Simulation summary

With r²SCAN, we obtain for Sc8GeTe4Se3 (space group R-3m, No. 166) an interband imaginary permittivity ε″ at 3 eV of 5.6 and an interband imaginary permittivity ε″ at 5 eV of 8.1.
Calculations on ZnCs6Cl8 (space group R-3, No. 148) with r2SCAN+rVV10 yield an electron band mass of 0.57 m_e.